Computed values

formula, space group, functional, remark, result
monoclinic C3 Cr4 Ga3 Sc2, No. 15, r2SCAN meta-GGA, -, worst-axis ρ0λ 56.5 ×10⁻¹⁶ Ω m²
triclinic Cl8 Li2 Mn1 Sr1, No. 2, r2SCAN+U+rVV10, -, hole mass mh at 15° off the b-axis 1.4 m0; hole effective mass at 16 degrees from the direction perpendicular to the bc plane 4.4 m0; hole effective mass at 2 degrees from the direction perpendicular to the ab plane 47 m0
BaMn2V2O8, I41/acd, r2SCAN+U, -, B0 85 GPa
Y7Pt2S2, Imm2, r2SCAN meta-GGA, -, Y 4d partial density of states at the Fermi level per eV per Y atom 0.90; Pt 5d partial density of states at the Fermi level per eV per Pt atom 0.14; S 3p partial density of states at the Fermi level per eV per S atom 0.050
triclinic Ni1 O1 S1 Sn1, No. 2, r2SCAN meta-GGA, "Some of its fitted couplings may be false, so none of these values can be relied on", mean atomic spin moment of nickel including its induced spin density 1.8 Bohr magnetons
Zr3TaN4, R-3m, r2SCAN meta-GGA, -, density of states at the Fermi level 0.34 per eV per atom
tetragonal Cu1 Ga2 Pd1 Y1, No. 119, r2SCAN meta-GGA, -, CIELAB lightness L* 82; a* (CIELAB colour) 3; yellowness (b*) 28; chroma (C*ab) 28
hexagonal Al2 Mn1 Nb6, No. 189, r2SCAN meta-GGA, -, electric field gradient Vzz at Mn 5.77 ×10²¹ V/m²; ηQ(Mn) 0.00; Mn quadrupolar coupling constant CQ (absolute value) 46.0 MHz; highest pure quadrupole resonance frequency of manganese 13.8 MHz; electric field gradient Vzz at Al 2.37 ×10²¹ V/m²; ηQ(Al) 0.00
orthorhombic Ge5 Pr2 Ru3, No. 72, r2SCAN meta-GGA, -, reflectance (λ = 450 nm) 41 %; reflectance (λ = 550 nm) 45 %; reflectance (λ = 633 nm) 46 %; reflectance (λ = 650 nm) 46 %
8H-zinc sulphide, -, r2SCAN shifted to the HSE06 gap, -, energy at which direct absorption first reaches 1 per micrometre 3.42 eV; computed E_onset − Eg 0.03 eV; energy at which direct absorption first reaches 10 per micrometre 4.61 eV; direct contribution to the absorption coefficient at 589 nm 0.00 per μm; photovoltaic efficiency limit of a 0.5 μm film from direct optical transitions 1.6 %
Cs3Pr2TbTe6, C2/m, r2SCAN+rVV10, -, electron effective mass for density of states calculations 1.2 m0; electron effective density of states (Nc) at 300 K 3.4e+19 per cm³; energy difference between the first and second conduction bands 0.26 eV; mh 0.56 m0; density of states effective mass of holes 1.1 m0; effective density of states in the valence band at 300 K 2.9e+19 per cm³
monoclinic Al1 In1 Se2, No. 8, r2SCAN+rVV10, -, ⟨V_Bader⟩(In) 27.5 Å^3; ⟨V_Bader⟩(Al) 6.3 Å^3; ⟨V_Bader⟩(Se) 36.1 Å^3
TlGeSbO4, P21/m, r2SCAN+rVV10 shifted to the HSE06 gap, -, long-wavelength refractive index 2.07; electronic dielectric constant 4.29; refractive index at a wavelength of 589 nm 2.15; optical birefringence (λ → ∞) 0.071; double refraction for 589 nm light 0.092; reciprocal dispersive power 19
Sc3AsP2, Pnma, r2SCAN meta-GGA, -, cell volume per atom 19.4 Å3/atom
monoclinic Pt1 Rh2 Ru3, No. 12, r2SCAN meta-GGA, -, formation energy 0.00 eV per atom
tetragonal Pt2 Rh1 Sb1, No. 123, HSE06 hybrid DFT, -, computed SOC-corrected band gap 0.00 eV
tetragonal Ir4 Pt1 Rh5, No. 123, r2SCAN meta-GGA, -, ε2 at 0.5 eV excluding the intraband (Drude) term 192; ε2 at 0.75 eV excluding the intraband (Drude) term 84; ε2 at 1 eV excluding the intraband (Drude) term 58; ε2 at 1.25 eV excluding the intraband (Drude) term 47; ε2 at 1.5 eV excluding the intraband (Drude) term 41; ε2 at 2 eV excluding the intraband (Drude) term 35
monoclinic Cu2 Na2 Pu1 Te4, No. 12, r2SCAN+rVV10, -, Cu quadrupolar coupling constant CQ (absolute value) 5.17 MHz; highest pure quadrupole resonance frequency of copper 2.93 MHz
rhombohedral Li2 Np1 O6 Pa1, No. 148, r2SCAN meta-GGA, -, number of electrons in occupied 5f states per Np atom 3.6; VBM-referenced center of mass of the occupied Np 5f partial DOS -1.88 eV; number of electrons in occupied 2p states per O atom 4.7; VBM-referenced center of mass of the occupied O 2p partial DOS -3.61 eV
triclinic Ba1 O6 Sr1 W1 Y1, No. 2, r2SCAN+U, -, C45 -0.2 GPa; C46 2.8 GPa; C56 7.2 GPa
triclinic Cl1 Lu1 O4 W1, No. 2, r2SCAN meta-GGA, -, electron effective mass for density of states calculations 1.8 m0; electron effective density of states (Nc) at 300 K 5.9e+19 per cm³; energy difference between the first and second conduction bands 0.31 eV; mh 2.0 m0; density of states effective mass of holes 4.8 m0; effective density of states in the valence band at 300 K 2.6e+20 per cm³
CuCrF6, R-3, r2SCAN+U, -, electron effective mass for density of states calculations 16 m0; electron effective density of states (Nc) at 300 K 1.6e+21 per cm³; energy difference from the first conduction band to the next with the same spin 0.00 eV; spin splitting between the conduction band edges 3.71 eV; mh 3.1 m0; density of states effective mass of holes 5.6 m0
hexagonal Cu5 Mg1, No. 189, r2SCAN meta-GGA, -, reflectance (λ = 450 nm) 63 %; reflectance (λ = 550 nm) 73 %; reflectance (λ = 633 nm) 81 %; reflectance (λ = 650 nm) 83 %
cubic Co3 Sb4 Th3, No. 220, r2SCAN meta-GGA, -, absolute value of the spin moment μS at the Co site (SOC included) 1.06 Bohr magnetons; total spin magnetic moment with spin-orbit coupling 2.96 μB per formula unit
ZrAgB, Cmcm, r2SCAN meta-GGA, -, B0 157 GPa
Rb2Se2O7, C2/c, r2SCAN meta-GGA, -, "c-axis hole mass mh,c 21 m0; hole effective mass along the b axis 24 m0"
monoclinic As4 Cs2 Mg3 Sn1, No. 8, r2SCAN+rVV10, -, number of electrons in occupied 5p states per Cs atom 6.0; VBM-referenced center of mass of the occupied Cs 5p partial DOS -9.05 eV; number of electrons in occupied 5s states per Sn atom 1.3; VBM-referenced center of mass of the occupied Sn 5s partial DOS -7.88 eV; number of electrons in occupied 5p states per Sn atom 2.3; number of electrons in occupied 4s states per As atom 1.8
InZrSe2, P-3m1, r2SCAN+rVV10, -, average imaginary part of the interband relative permittivity (800–2500 nm) 10
monoclinic Al2 Ge2 O7, No. 15, HSE06 hybrid DFT, -, computed Eg (direct) 5.63 eV; computed SOC-corrected band gap 5.63 eV
orthorhombic Mg6 Ni5, No. 71, r2SCAN meta-GGA, -, Ni 3d partial density of states at the Fermi level per eV per Ni atom 0.37
monoclinic Al6 Pd5 Zn1, No. 10, r2SCAN meta-GGA, -, B0 157 GPa
tetragonal Cu3 Ga4 La2 Pt1, No. 115, r2SCAN meta-GGA, -, number of electrons in occupied 5d states per La atom 2.2; EF-referenced center of mass of the occupied La 5d partial DOS -2.44 eV; number of electrons in occupied 4f states per La atom 0.2; EF-referenced center of mass of the occupied La 4f partial DOS -1.82 eV; number of electrons in occupied 5d states per Pt atom 8.9; EF-referenced center of mass of the occupied Pt 5d partial DOS -3.51 eV